Calculated properties

| crystal | symmetry | functional | energy relative to the wurtzite structure [meV/atom] |
|---|---|---|---|
| GaN | P63/mmc | r2SCAN | 613.1 |
| B8 beryllium sulfide | - | rev-vdW-DF2 | 498.2 |